First-principles data

When CHC(O)CHC(a) → CCHCO(a) + CH(a) on the molybdenum (110) surface is calculated with harmonic transition-state theory on optB88-vdW//rev-vdW-DF2 (remark: the same calculation in rev-vdW-DF2 missed its lab check on barriers), the log10 of the rate constant of the forward reaction in s⁻¹ at 200 °C is 6.6, the log10 of the rate constant of the forward reaction in s⁻¹ at 300 °C is 7.8, the log10 of the rate constant of the forward reaction in s⁻¹ at 400 °C is 8.7 and the log10(k_rev/s⁻¹) at 300 °C, per site at unit coverages is 1.8.
We ran harmonic transition-state theory on r2SCAN+rVV10//rev-vdW-DF2 on the loss of one H atom from adsorbed CH₃C(CH)CHC(CH)CH₃ to the Ru(101̄5) surface, leaving CH₃C(C)CHC(CH)CH₃* and H* (remark: the same calculation in rev-vdW-DF2 missed its lab check on barriers) and found that its log10 of the rate constant of the forward reaction in s⁻¹ at 200 °C is 11.8, its log10 of the rate constant of the forward reaction in s⁻¹ at 300 °C is 12.1, its log10 of the rate constant of the forward reaction in s⁻¹ at 400 °C is 12.3 and its log10(k_rev/s⁻¹) at 300 °C, per site at unit coverages is 2.0.